- Fe2CoNiPd4P4 in I-42m, +2.25% shear strain between [100] and [001]: HSE DOS near EF (about ±0.4 eV) 0.225 states/eV per atom, elastic strain energy 1.072 meV/atom, shearing stress 1.264 GPa
- monoclinic ReMo2S5Te in Cm: r2SCAN+D3(BJ) DOS near EF (about ±0.4 eV) 0.481 states/eV per atom, highest Γ-point phonon frequency of the simulation cell 412.5 cm^-1
- rhombohedral Ir3PtRh4 in R-3m: GGA-PBEsol DOS near EF (about ±0.4 eV) 1.269 states/eV per atom, isotropic shear modulus μ (Hill approximation) 191.5 GPa, Young's modulus (Voigt–Reuss–Hill average) 481.6 GPa, C11 615.7 GPa, C12 205.6 GPa, C13 177.0 GPa
- NbAgCo4 in F-43m: PBEsol+SOC DOS near EF (about ±0.4 eV) 1.302 states/eV per atom, largest atomic spin magnetic moment 0.813 Bohr magnetons, largest single-atom μ_orb (magnitude) 0.059 Bohr magnetons